* BPS4 (I222), (001) surface, ending in 2 S over BP, from the bulk band edges: HSE06 electron affinity 3.48 eV
* C₆H₈KN₅O₂ (C2/c), (1 0 1̄) surface plane, outermost layer a half-occupied layer of K, subsurface 2 H, from the bulk band edges: r2SCAN+rVV10 electron affinity 1.86 eV
* γ-lithium iodate, (1 1 0) surface plane, outermost layer LiO, subsurface Li, from the bulk band edges: r2SCAN electron affinity 2.78 eV
* FeMg₂BaH₈ (P3̄m1), (101̄0) surface plane, outermost layer MgH₂, subsurface 2 H, from the bulk band edges: r2SCAN electron affinity 2.24 eV
* TaInSr₂O₆ (C2/m), (0 0 1) surface plane, outermost layer a half-occupied layer of In, subsurface O, from the bulk band edges: r2SCAN electron affinity 0.11 eV
* Cs₂H₂SiP₄O₁₄ (P1̄), (1 0 1̄) surface plane, outermost layer H (out of HP), subsurface O, Cs, O, P (out of HP) and O, from the bulk band edges: r2SCAN electron affinity 0.50 eV
* NaCs₂C₆N₉ (P6₃/m), (101̄0) surface plane, outermost layer N, subsurface Cs₂C₂N₂, from the bulk band edges: HSE06 electron affinity 0.57 eV
* VSrHTeO₆ (P2₁/c), (1 0 0) surface plane, outermost layer SrHO, subsurface O, from the bulk band edges: HSE06 electron affinity 2.44 eV
* CdLi₂SiO₄ (Pmn2₁), (1 1 0) surface plane, outermost layer Cd, subsurface O, from the bulk band edges: r2SCAN electron affinity 2.36 eV
* AgNb2PS10 (C2/c), (110) surface, ending in S over AgS3, P, Ag and S, from the bulk band edges: r2SCAN+rVV10 electron affinity 3.99 eV
* TiTaO4 (I41md), (100) surface, ending in O over TiTaO2, from the bulk band edges: r2SCAN+U electron affinity 4.12 eV
* Ge₇Si₉ (Pm), (0 0 1) surface plane, outermost layer 4 Ge, subsurface 4 Si, from the bulk band edges: r2SCAN electron affinity 4.30 eV
* BiB₂O₄F (P3₂), (21̄1̄1) surface plane, outermost layer O, subsurface O and O, from the bulk band edges: HSE06 electron affinity 2.15 eV
* syngenite K₂Ca(SO₄)₂·H₂O, (0 1 0) surface plane, outermost layer K, subsurface 2 O, from the bulk band edges: HSE06 electron affinity -0.76 eV
* SrZnNiP₂O₈ (P1̄), (0 1 0) surface plane, outermost layer Zn, subsurface O, O, O, P and O, from the bulk band edges: r2SCAN+U electron affinity 3.04 eV
* K₂SnN₆H₁₂ (R3̄), (101̄1) surface plane, outermost layer H, subsurface NH₂, from the bulk band edges: HSE06 electron affinity 1.40 eV
* CsDyZnSe3 (Cmcm), (011) surface, ending in Zn over Se, Se, Se and Cs, from the bulk band edges: r2SCAN+rVV10 (remark: 4f levels left out) electron affinity 2.85 eV
* PtNd₂BaO₅ (P4/mbm), (0 0 1) surface plane, outermost layer a half-occupied layer of O, subsurface BaPt, from the bulk band edges: HSE06 (remark: 4f levels left out) electron affinity 1.60 eV
* GaSr₂BaO₄F (I4/mcm), (1 1 2) surface plane, outermost layer a half-occupied layer of Ga₂F₂, subsurface O, from the bulk band edges: HSE06 electron affinity 0.16 eV
* InZnF₃ (Cmcm), (0 4 1) surface plane, outermost layer In, subsurface F, F and Zn, from the bulk band edges: r2SCAN+rVV10 electron affinity 4.29 eV
* 51R-silicon carbide, (011̄2) surface plane, outermost layer C (out of Si₃C₃), subsurface SiC (out of Si₅C₅), Si₂C₂ (out of Si₃C₃), a half-occupied layer of Si₂C₂ and Si₂C₂, from the bulk band edges: HSE06 electron affinity 3.35 eV; vs experimental value: SiC (6H, P63mc): electron affinity = 3.8 eV
* MgCd3Se4 (P-43m), (100) surface, ending in half a plane of Cd over 2 Se, from the bulk band edges: r2SCAN+rVV10 electron affinity 4.36 eV
* potassium pentafluoroantimonate(III) (Cmcm), (0 0 1) surface plane, outermost layer 2 F, subsurface K₂SbF, from the bulk band edges: HSE06 electron affinity 1.28 eV
* VTa₂Ba₃O₉ (P3̄m1), (011̄1) surface plane, outermost layer Ta₂VO₆, subsurface Ba₃O₃, from the bulk band edges: HSE06 (remark: The ionisation energy lies outside the usual range, so it may be wrong) electron affinity 2.09 eV
* PdBi₂CaO₆ (R3), (011̄2) surface plane, outermost layer O, subsurface O and 2 Bi, from the bulk band edges: r2SCAN electron affinity 3.49 eV
* CaScS2F (P4/nmm), (100) surface, ending in CaScS2F over CaScS2F, from the bulk band edges: HSE06 electron affinity 5.79 eV
* lithium hydrogen selenite (P2₁2₁2₁), (0 0 1) surface plane, outermost layer O, subsurface H, from the bulk band edges: r2SCAN electron affinity 1.86 eV
* Sr3Mg2Cu2P4 (P-3m1), (0001) surface, ending in Mg over P, from the bulk band edges: HSE06 electron affinity 1.89 eV
* dysprosium oxysulfate (C2/c), (3 1 0) surface plane, outermost layer O, subsurface 4 O, from the bulk band edges: r2SCAN (remark: 4f levels left out) electron affinity 1.35 eV
* PdSrO₃ (C222₁), (1 1 0) surface plane, outermost layer Sr, subsurface O, from the bulk band edges: HSE06 electron affinity 3.51 eV
* ZnMgTe₂ (I4̄2d), (1 1 0) surface plane, outermost layer Te, subsurface MgZn, from the bulk band edges: HSE06 electron affinity 3.20 eV
* CaP2O6 (P21/c), (001) surface, ending in O over PO2 and O, from the bulk band edges: HSE06 electron affinity 3.14 eV